Calculated properties

r²SCAN run on Mo1 Sn4 Ti1 (I4/mcm) finished: nearest neighbours (Ti–Mo) = 2.79 Å, nearest neighbours (Mo–Sn) = 2.88 Å